Simulation summary

[PBEsol] Al8OsRu3 in No. 71: Ru–neighbour distance averaged over the 14 closest atoms = 2.781 Å